DFT results

Ta<sub>5</sub>Nb<sub>4</sub>Pd (#123) by DFT-r2SCAN → unscreened plasma frequency 5.78 eV, v<sub>F</sub>,rms 4.67 ×10⁵ m/s, λ × ρ<sub>0</sub> 7.36 ×10⁻¹⁶ Ω m², minimum plasma energy ħω_p 4.39 eV, maximum plasma energy ħω_p 6.36 eV, resistivity–mean free path product along the best axis 6.03 ×10⁻¹⁶ Ω m²
KCa2ReN4 (Pmn21) by DFT-r2SCAN → electron effective mass m* 2.80 m₀
Al<sub>2</sub>SbAs (#115) by r²SCAN+rVV10 → V<sub>zz</sub> at the Al nucleus -0.22 ×10²¹ V/m², Al quadrupolar asymmetry parameter η<sub>Q</sub> 0.05, Al quadrupolar coupling constant C<sub>Q</sub> (absolute value) 0.766 MHz, highest pure quadrupole resonance frequency of aluminum 0.230 MHz, V<sub>zz</sub> at the Sb nucleus 4.00 ×10²¹ V/m², Sb quadrupolar asymmetry parameter η<sub>Q</sub> 0.00
Hf<sub>4</sub>Bi<sub>2</sub>SbP (#164) by DFT-r2SCAN → total DOS at the Fermi energy calculated with SOC 0.25 per eV per atom